Within vdW-DF-cx, Si3H12GaN (R3m) is found to have a computed minimum vertical band gap of 4.402 eV.